Calculated properties

When the (010) face of Fe<sub>5</sub>As [Cmmm] (film 17.8 angstroms in thickness) is calculated with DFT (LDA), the DOS within ~0.2 eV of E<sub>F</sub> is 0.953 states/eV per atom, the spin polarization P close to the Fermi level is -5.16 % and the largest local spin magnetic moment μ<sub>spin</sub> is 2.609 μ_B.